First-principles data

Within PET-MAD-S 1.6 (machine-learned potential), As$_{P}$ (site 2 of 6) in B$_2$GaP$_3$ (Cm) (1 in 12) is found to have an energy of substitution of 0.58 eV.
Pb$_{Tl}$ in KTe$_2$Tl (I4/mcm) (1 in 8) was studied in BEEF-vdW (remark: doubtful), where its energy of substitution equals -0.20 eV.
Within r2SCAN, Br$_{Te}$ (site 2 of 2) in S$_2$SeSn$_6$Te$_3$ (C2/m) (1 in 9) (remark: doubtful: the cells may differ in a second way, such as a distortion that only some of them made, so their differences needn't come from the stated change) is found to have an energy of substitution of -0.31 eV.
I substituting for S (site 2 of 2) in 3R-MoS2 (R3m) (1 in 32) was studied in MACE-MPA-0+D3(BJ) (machine-learned potential), where its energy of substitution equals 1.51 eV.
Within PBEsol, As$_{Te}$ (6-fold site) in CsTe$_3$YZn (Cmcm) (1 in 18) is found to have an energy of substitution of 1.62 eV.
Within r2SCAN, La$_{Ca}$ in Bi$_2$CaIn$_2$ (P6$_3$/mmc) (1 in 6) (remark: doubtful: it includes the strain energy of another functional's geometry) is found to have an energy of substitution of 0.07 eV.
Within r2SCAN, Pt$_{Au}$ in AgAu$_2$InMg$_2$Y$_3$ (Cm) (1 in 6) is found to have an energy of substitution of -0.76 eV.
Within PBEsol, Ga substituting for V in wolframite-type InVO4 (P2/c) (1 in 4) is found to have an energy of substitution of 6.00 eV.